DFT results

When rhombohedral Co₂PtNi₂ (space group R3m) (+3.6% biaxial strain in the (11-20) plane, other dimensions held) is calculated with PBEsol, the calculated E_gap is 0.0 eV.
When a free-standing 2D crystal of NbMoO₄ (+1.2% biaxial strain in its plane) is calculated with LDA, the calculated E_gap is 0.0 eV.
We ran PBE+D3(BJ) on orthorhombic Mg₃Se₂S (space group Cmc2₁) and found that its calculated E_gap is 2.7 eV.
When tetragonal Zr₂Cd (space group I4/mmm) (on the lattice of Zr2Ag) is calculated with PBEsol, the calculated E_gap is 0.0 eV.
When cubic rhodium aluminide (space group Pm3̄m) (on the lattice of RhIn) is calculated with vdW-DF-C09, the calculated E_gap is 0.0 eV.
We ran HSE06 on Na3SbS4 (space group I-43m) and found that its calculated E_gap is 3.2 eV.
We ran PBE+rVV10L on trigonal Hf₃MoS₈ (space group P3̄m1) and found that its calculated E_gap is 0.0 eV.
When a free-standing 2D crystal of lead selenide (+2.4% biaxial strain in its plane) is calculated with LAK, the calculated E_gap is 1.9 eV.
When trigonal AlGa₂P₃ (space group P3m1) (on the lattice of AlGa2As3) is calculated with HSE06@PBE, the calculated E_gap is 1.9 eV.
When monoclinic HfGe₂TiO₈ (space group C2/m) (-2% biaxial strain in the (010) plane) is calculated with HSE06, the calculated E_gap is 3.2 eV.
When Li2SrNb2O7 (space group Cmcm) is calculated with HSE06@PBE, the calculated E_gap is 3.7 eV.
When tetragonal SnWO₅ (space group I4mm) is calculated with PBE0@PBE, the calculated E_gap is 4.7 eV.
We ran LDA on PbSn (space group R-3m) and found that its calculated E_gap is 0.0 eV.
When orthorhombic In₂Ga₃Sb₅ (space group Imm2) (-1.2% uniaxial strain along [100]) is calculated with r²SCAN (remark: doubtful: the gap is so narrow that the bands may be crossed or inverted), the calculated E_gap is 0.1 eV. In experiments on unstrained Ga0.6In0.4Sb (alloy, F-43m), the band gap is 0.4 eV (polycrystal, 300 K, electrical and optical).
When rhombohedral yttrium orthoaluminate (space group R3̄c) (-2% biaxial strain in the (0001) plane) is calculated with LDA, the calculated E_gap is 5.1 eV.
We ran GW (G0W0@PBE) on beta-cristobalite SiO2 (space group I-42d) and found that its calculated E_gap is 8.8 eV. Experimentally, SiO2 (α-quartz, P3121) has a band gap of 8.9 eV.